First-principles data

compound & symmetry & system & method & remark & result \\
\hline
Ru(0001), with a quarter layer of O in hcp hollows (2×2) & - & C atom (in a molecule with no bond to the surface; bonded to 2 H, O and C) of intact adsorbed SiMe3(OEt), coverage 0.99 per nm² & r2SCAN ΔSCF on r2SCAN+rVV10 geometries & its lab check passed, but had no case like this & core-level C 1s binding energy (from the Fermi level, calibrated to one measured line) 286.33 eV \\
GaAs & - & sulfur–vacancy defect pair (S_As–Vac_Ga), net spin 2 μB at charge 0 and 1 μB at charge -1 & DD-r2SCAN & the spin is unsure & transition level above valence band (0/-1) 0.22 eV; transition level below conduction band (0/-1) 1.13 eV \\
elementary step *HCHO → *CH₂ + *O on Ir(111) in the presence of 1.9 adsorbed MeCp per nm² & - & 1.61 nm² cell & r2SCAN+rVV10//rev-vdW-DF2 & the same calculation in rev-vdW-DF2 missed its lab check on clean surfaces' barriers & activation barrier from the adsorbed reactant 1.01 eV \\
a-InGaO (In:Ga = 1:2) & - & O atom (bonded to 2 In and 1 Ga; 3.94 Å from the defect) at interstitial H (charge +1; as a hydroxyl; nearest metals In at 2.5 Å, In at 2.5 Å, In at 2.7 Å, Ga at 2.7 Å and Ga at 2.7 Å) & HSE06 on r2SCAN geometries & such values missed their lab check; a learned potential made the glass & quadrupole coupling C_Q of ¹⁷O 4.16 MHz \\
a-GaZnO (Ga:Zn = 2:1) & - & O atom (bonded to 3 Ga; 3.14 Å from the defect) at an O vacancy (charge 0; the missing O was bonded to 2 Ga and 2 Zn; nearest metals Ga at 1.6 Å, Ga at 1.8 Å, Zn at 2.5 Å, Zn at 2.6 Å and Zn at 2.8 Å) & HSE06 on r2SCAN geometries & such values missed their lab check; a learned potential made the glass & quadrupole coupling C_Q of ¹⁷O 5.26 MHz \\
ring SiF₂O(SiH₂O)₂ (cluster model of strained SiO₂), Si-O bond of SiF₂-O, hydrolysis in water assisted by H₃PO₄ & - & 3 further explicit waters, etchant at 1 mol/L, associative path & ωB97M-V/C-PCM//B3LYP-D4 & this method missed its lab check & Gibbs energy of the second intermediate relative to the separated reactants (adduct, 25 °C) 35.7 kJ/mol; Gibbs energy of the third transition state relative to the separated reactants (Si-O breaks and H transfer, 25 °C) 35.9 kJ/mol \\
p(2×2) asymmetric-dimer model of clean Si(100) & - & one impact of a neutral 25 eV Xe atom, incident along the normal, aimed at a point 0.1 Å from the highest Si atom, on a line that passes 0.10 Å from Si at the top and 1.82 Å from Si 1.4 Å below the top, slab at 0 K & r2SCAN+rVV10 on r2SCAN geometries & not checked against measurements; the slab is thin for this impact; not converged with the k-mesh; one trajectory, not a mean & lasting energy change (of the relaxed slab and whatever left it, at rest, over the untouched slab and the free projectile) 6.01 eV \\
ZrC & Fm3̄m & titanium interstitial & DFT-r2SCAN & - & Bader charge of Ti 1.27 e; magnetic moment of Ti 0 μB; relaxation volume 21.1 Å³; shortest Ti-C distance 2.01 Å; shortest Ti-Zr distance 2.43 Å \\
4H-SiC & - & ruthenium dopant on a silicon site, on the hexagonal site of Si, net spin 1 μB at charge +1 and 0 μB at charge 0 & DFT-HSE06 & such energies were too low in their lab check & vertical emission energy if radiative (electron capture at charge +1) 2.19 eV; vertical photoionization energy (electron release from charge 0) 2.67 eV; vertical emission energy if radiative (hole capture at charge 0) 0.47 eV; vertical photoionization energy (hole release from charge +1) 0.95 eV \\
a-GaZnO (Ga:Zn = 1:2) & - & metal with a share of the trapped electrons at interstitial H (charge -1; with two electrons trapped on metals) & LAK ΔSCF on r2SCAN geometries & not checked against measurements; a learned potential made the glass; without the cell's charged background, about 0.2 eV higher per unit of positive charge; some sites may ionize in a larger cell; most sites include a lasting rearrangement of the glass; most sites are probably less stable than at charge +1 & core-level Zn 2p binding-energy shift (relative to its element's mean in the defect-free film, mean over 38 sites where that is Zn) -0.20 eV; core-level Zn 2p binding-energy shift (relative to its element's mean in the defect-free film, lowest of 38 sites where that is Zn) -0.71 eV; core-level Zn 2p binding-energy shift (relative to its element's mean in the defect-free film, highest of 38 sites where that is Zn) 0.55 eV; core-level Zn 2p binding-energy shift (relative to its element's mean in the defect-free film, mean over the 7 sites where it's bonded to 2 O) 0.22 eV; core-level Zn 2p binding-energy shift (relative to its element's mean in the defect-free film, mean over the 30 sites where it's bonded to 3 O) -0.29 eV \\
otherwise clean Si0.5Ge0.5(001)-2×1, strained to the lattice of Si (−2.0%) & - & reaction OH* → O* + H* (decomposition of an adsorbed fragment; the group's H moves to a surface Si atom that is two bonds from its site, and its O atom bonds to a surface Ge atom that is bonded to its site) at the two atoms of one dimer (Si-OH and Si-H), 2.36 nm² cell & r2SCAN+rVV10 & this method missed its lab check on barriers; one random arrangement of the alloy & activation barrier 1.56 eV; reverse barrier 1.19 eV \\
aqueous [Ca(C2H3O2)(OH)(H2O)4] & - & distorted capped octahedral, singlet, ligand bound by 2 carboxyl O; ligand, in any protonation state: acetate & ωB97M-V/SMD//B3LYP-D4 with no outer waters & - & Wiberg bond order from Ca to the ligand's carboxyl O 0.07; Wiberg bond order from Ca to hydroxide 0.07; lowest Wiberg bond order from Ca to water 0.04; highest Wiberg bond order from Ca to water 0.07 \\